Calculated properties

Within r2SCAN, a (010) film of Pt5Ni (about 12 Å thick, with Ir for the outermost Pt) is found to have an electronic density of states near the Fermi level (within about 0.2 eV) of 1.426 states/eV per atom.

A (0001)-oriented surface of Cr$_{3}$N$_{2}$ [R$\bar{3}$c, No. 167] (9.4 Å film) was studied in OFR2, where its electronic density of states near the Fermi level (within about 0.2 eV) equals 0.876 states/eV per atom.

A (110)-oriented surface of Mg$_{4}$Sc$_{5}$Al [P4/mmm, No. 123] (9.9 Å film) was studied in HSE06, where its electronic density of states near the Fermi level (within about 0.2 eV) equals 0.927 states/eV per atom.

The (100) surface of YAu2Al2 [I4/mmm] (10.2 Å film) was studied in PBEsol (remark: doubtful), where its electronic density of states near the Fermi level (within about 0.2 eV) equals 0.588 states/eV per atom.